DFT (r2SCAN) predicts that NiRuSi4 in P4/mmm has a spin polarization of the current (negative for minority spin) of 0.00 %, a min. plasma freq. over all directions of 4.73 eV, a maximum plasma frequency over all directions of 5.54 eV, a ρλ product of 12.7 10⁻¹⁶ Ω m², a ρλ figure of merit along the optimum axis of 11.2 10⁻¹⁶ Ω m² and a ρλ figure of merit along the least favorable axis of 17.8 10⁻¹⁶ Ω m².

DFT (r2SCAN) predicts that In3Ti5 in P6_3/mcm has a spin polarization of the current (negative for minority spin) of -7 %, a min. plasma freq. over all directions of 0.81 eV, a maximum plasma frequency over all directions of 1.71 eV, a ρλ product of 56.9 10⁻¹⁶ Ω m², a ρλ figure of merit along the optimum axis of 29.1 10⁻¹⁶ Ω m² and a ρλ figure of merit along the least favorable axis of 108.8 10⁻¹⁶ Ω m².

DFT (r2SCAN) gives C6FSr in P-6m2 a spin polarization of the current (negative for minority spin) of 0.00 %.

r2SCAN+rVV10 gives AuSn2 in P-3m1 a spin polarization of the current (negative for minority spin) of 0.00 %, a root mean square Fermi velocity of 13.54 10⁵ m/s, a min. plasma freq. over all directions of 7.53 eV, a ρλ product of 8.9 10⁻¹⁶ Ω m², a ρλ figure of merit along the optimum axis of 8.0 10⁻¹⁶ Ω m² and a ρλ figure of merit along the least favorable axis of 11.5 10⁻¹⁶ Ω m².

r2SCAN+rVV10 gives BaCsSr2 in Fm-3m a spin polarization of the current (negative for minority spin) of 0.00 %, a root mean square Fermi velocity of 2.54 10⁵ m/s, a min. plasma freq. over all directions of 1.60 eV, a ρλ product of 51.5 10⁻¹⁶ Ω m², a ρλ figure of merit along the optimum axis of 51.5 10⁻¹⁶ Ω m² and a ρλ figure of merit along the least favorable axis of 51.5 10⁻¹⁶ Ω m².

DFT (r2SCAN) gives Sb5Te4 in P-3m1 a spin polarization of the current (negative for minority spin) of 0.00 %, a min. plasma freq. over all directions of 3.66 eV, a maximum plasma frequency over all directions of 5.21 eV, a ρλ product of 18.6 10⁻¹⁶ Ω m², a ρλ figure of merit along the optimum axis of 15.8 10⁻¹⁶ Ω m² and a ρλ figure of merit along the least favorable axis of 28.7 10⁻¹⁶ Ω m².

DFT (r2SCAN) gives SrY2Te8Se2 in P-4m2 a spin polarization of the current (negative for minority spin) of 0.00 %, a min. plasma freq. over all directions of 0.24 eV, a maximum plasma frequency over all directions of 8.61 eV, a ρλ product of 16.2 10⁻¹⁶ Ω m², a ρλ figure of merit along the optimum axis of 10.8 10⁻¹⁶ Ω m² and a root mean square Fermi velocity of 15.59 10⁵ m/s.

DFT (r2SCAN) gives IrSi2 in Fm-3m a spin polarization of the current (negative for minority spin) of 0.00 %, a min. plasma freq. over all directions of 6.54 eV, a maximum plasma frequency over all directions of 6.54 eV, a ρλ product of 10.6 10⁻¹⁶ Ω m², a ρλ figure of merit along the optimum axis of 10.6 10⁻¹⁶ Ω m² and a ρλ figure of merit along the least favorable axis of 10.6 10⁻¹⁶ Ω m².

DFT (r2SCAN) predicts that Rh2Si in Fm-3m has a spin polarization of the current (negative for minority spin) of 0.00 %, a min. plasma freq. over all directions of 7.90 eV, a maximum plasma frequency over all directions of 7.90 eV, a ρλ product of 6.4 10⁻¹⁶ Ω m², a ρλ figure of merit along the optimum axis of 6.4 10⁻¹⁶ Ω m² and a ρλ figure of merit along the least favorable axis of 6.4 10⁻¹⁶ Ω m².

DFT (r2SCAN) gives DyNiGa4 in Cmcm a spin polarization of the current (negative for minority spin) of 0.00 %, a min. plasma freq. over all directions of 3.62 eV, a maximum plasma frequency over all directions of 5.52 eV, a ρλ product of 16.2 10⁻¹⁶ Ω m², a ρλ figure of merit along the optimum axis of 13.0 10⁻¹⁶ Ω m² and a ρλ figure of merit along the least favorable axis of 25.5 10⁻¹⁶ Ω m².

DFT (PBEsol) predicts that Pd9Sb9Ti7 in C2 has a spin polarization of the current (negative for minority spin) of 0.00 %.

DFT (r2SCAN) gives AlHfSc in P6_3/mmc a spin polarization of the current (negative for minority spin) of -17 %, a min. plasma freq. over all directions of 2.70 eV, a maximum plasma frequency over all directions of 3.87 eV, a ρλ product of 16.7 10⁻¹⁶ Ω m², a ρλ figure of merit along the optimum axis of 11.5 10⁻¹⁶ Ω m² and a ρλ figure of merit along the least favorable axis of 21.6 10⁻¹⁶ Ω m².